[transition-state theory on rev-vdW-DF2//r2SCAN+rVV10] Cu (111), bare, reaction [C3H7O]* + Ru(EtCp)2 → EtCp* + [C3H7O]Ru(EtCp) (Ru(EtCp)2 = bis(ethylcyclopentadienyl)ruthenium) at a full inhibitor layer of isopropanol (bound by iPrOH → C3H7O* + ½ H2; 3.4 per nm²), less one molecule per cell,, surface cell area 1.48 nm², p = 10 Pa (remark: not checked against measurements; a lower path may exist; an inhibitor lifts off the surface, over an unknown barrier; from a constrained structure, not a true saddle; the true top may be higher; with estimated vibrations): log10 of the net rate per site in s⁻¹ at 150 °C, for this reaction in the absence of competing ones = -28.1, log10 of the net rate per site in s⁻¹ at 250 °C, for this reaction in the absence of competing ones = -22.9, log10 of the net rate per site in s⁻¹ at 350 °C, for this reaction in the absence of competing ones = -19.3